Compound, Space group, Theory, Calculated band gap [eV]
InAl2Sb3, Imm2, PW91, 0.81
Ag₃Cu₃Al₂, No. 6, DFT-r2SCAN, 0.00